Computed values

Task: estimate the MACE-MPA-0 (machine-learned potential) result for GeO6Si2 (space group C2) (-0.8% uniaxial strain along [001]).
Answer: volume 13.5 Å³ per atom

Q: What does rev-vdW-DF2 give for magnesium zirconium tin oxide (Mg4ZrSnO8) (space group P2/m)?
A: The mean electron effective mass is 0.41 electron masses.